First-principles data

Within PBE, CdHfO3 in #63 is found to have a mass density of 8.89 g cm⁻³, an energy above the lowest-energy combination of other phases of 113 meV atom⁻¹ and a cohesive energy of the solid of 5.67 eV per atom.
Within PBEsol, from the optical spectrum, Pd3Pt2ZnSe in #25 (wavelength: 633, thickness: 10) is found to have an ωp,intra of 2.18 eV.